{"compound": "Sc4SiPSe2", "space_group": "P2/m", "method": "r2SCAN", "plasma frequency [eV]": 3.72, "rms Fermi velocity [×10⁵ m/s]": 6.41, "resistivity times mean free path [×10⁻¹⁶ Ω m²]": 23.0, "lowest plasma frequency [eV]": 3.43, "highest plasma frequency [eV]": 3.87, "resistivity times mean free path along best axis [×10⁻¹⁶ Ω m²]": 21.4}